Calculated properties

Q: What does DFT (r2SCAN) give for α-N5P3 (space group C2/c)?
A: The net magnetic moment is 0.00 μB/atom.

Q: What does DFT (r2SCAN) give for CeCuSe2 (space group P21/c)?
A: The calculated band gap is 0.63 eV.

Task: estimate the DFT (r2SCAN) result for KNi2O4 (space group R-3m).
Answer: calculated least direct gap 0.11 eV

Task: estimate the DFT (r2SCAN) result for EuMo2NaO8 (space group P-3m1) (remark: the magnetic order is undecided).
Answer: largest atomic moment 5.91 μB, magnetisation 0.34 T and lead of parallel spins over the best other order 0.0 meV per magnetic atom

Q: What does r2SCAN+U give for Rb3K3Fe2F12 (space group Ia-3d) (remark: the magnetic order is undecided)?
A: The net magnetic moment is 0.50 μB/atom.

Q: What does DFT (PBE) give for YRhGa (space group Pnma)?
A: The volume is 19.2 Å³/atom.

Task: estimate the DFT (PBE) result for Gd (space group P6/mmm).
Answer: net magnetic moment 0.00 μB/atom
Experimentally, Gd (P63/mmc) has a saturation moment per atom of 7.63 μB (0 K).

Q: What does DFT (r2SCAN) give for B6Ti2V (space group P6/mmm)?
A: The calculated band gap is 0.00 eV.